{"formula": "anatase HfO2", "sg": "I41/amd", "case": "-2% (001) biaxial strain", "xc": "PBE", "lattice parameter a [Å]": 3.925, "c-axis lattice parameter [Å]": 10.86, "density [g/cc]": 8.359, "nearest-neighbor distance averaged over all atoms [Å]": 2.040, "minimum distance from O to its nearest neighbors [Å]": 2.040, "maximum distance from O to its first-shell neighbors [Å]": 2.156, "measured": "unstrained HfO2 (phase not stated): density = 10.108 g/cm³ (X-ray diffraction)"}
{"formula": "calcium oxide (CaO2)", "sg": "I4/mmm", "xc": "r2SCAN", "E_f [eV per atom]": -2.08, "measured": "formation enthalpy = -654.82 kJ/mol (298 K)"}
{"formula": "strontium hafnium niobium oxide (Sr2HfNbO6)", "sg": "P4/mmm", "case": "[110] axis strained uniaxially by +0.75%", "xc": "PBE", "mean density of states in a window of roughly ±0.2 eV centred on E_F [states/eV per atom]": 0.275, "elastic strain energy [meV per atom]": 0.731, "tension-positive uniaxial stress [GPa]": 2.147}
{"formula": "ordered In0.5Ga0.5Te", "sg": "P-6m2", "case": "+1.6% (0001) biaxial strain", "xc": "PBE+D3(BJ)", "atomic volume [Å³ per atom]": 33.1}